Simulation summary

* ikunolite (Bi4S3) in R-3m: DFT (PBEsol) (remark: without LO-TO splitting) top zone-centre optical mode 235 1/cm
* B33 AlZr: DFT-LDA (remark: without LO-TO splitting) top zone-centre optical mode 396 1/cm
* orthorhombic MgLi2Br4 in Cmmm: HSE06 hybrid DFT (remark: without LO-TO splitting) top zone-centre optical mode 334 1/cm
* orthorhombic TaLuO4 in Cmc2_1: DFT (PBEsol) (remark: without LO-TO splitting) top zone-centre optical mode 912 1/cm